Computed values

[r²SCAN+rVV10] ordered Mg₀.₇₅Cd₀.₂₅Te (space group P4̄3m), niobium-on-cadmium substitution (Nb(Cd)), ordered alloy: shortest Nb–Te bond length, q = 0 = 2.83 Å, off-center displacement of Nb (charge state 0) = 0.15 Å